DFT results

1. beta-Ga2O3, tin on the gallium site next to zinc on the gallium site, charge +1, spin 1/2, on the Ga site with 4 O at a mean 1.84 Å and the Ga site with 6 O at a mean 2.00 Å, about Cs symmetry, nucleus: Ga with 6 O at 1.92 to 2.08 Å, 2.05 Å from the atom with the most spin, mean of 2 alike: PBEsol on HSE06 geometries (remark: the isotropic part lacks core polarization) isotropic hyperfine parameter a(⁶⁹Ga) -49.3 MHz, dipolar hyperfine coupling T(⁶⁹Ga) (A∥ = A_iso + 2T) -0.61 MHz
2. GaAlAs2 (P-4m2) with a substitutional Si concentration of 6.8×10²⁰/cm³ (6.25% of Ga lattice sites), ordered alloy supercell, periodic charge-neutral doping, pristine r2SCAN lattice constants, SOC not included: HSE06 on r2SCAN geometries (remark: this method missed its lab check) calculated electron-induced band gap change in the pristine host (jellium model, equal carrier density) -0.018 eV